Calculated properties

* monoclinic ordered In0.5Al0.5P0.375As0.625 (No. 8), neutral phosphorus antisite on the arsenic site (site 2 of 5), 32-atom supercell, referenced to the pure elements: DFT (LDA) (remark: doubtful: it includes the strain energy of another functional's geometry) formation energy E_f -0.07 eV
* Hf3Se2, neutral vacant hafnium site (10-fold site) in a sheet, supercell size: 20 atoms, chemical potential limit: Hf-rich: DFT-HSE06 (remark: doubtful: it includes the strain energy of another functional's geometry) formation energy E_f 3.95 eV
* LaFeAl11 (P-1), neutral Al vacancy (next to 8 Al and 2 Fe), 26-atom cell, from the pure elements: DFT-HSE06 (remark: doubtful: it includes the strain energy of another functional's geometry) formation energy E_f 0.58 eV
* trigonal Ba3FeTa2O9 (No. 164), neutral vacant oxygen site (next to 1 Fe and 1 Ta), 30-atom supercell, referenced to the pure elements: DFT-r2SCAN (remark: doubtful: the reference from which the result counts may be unsound) formation energy E_f 6.23 eV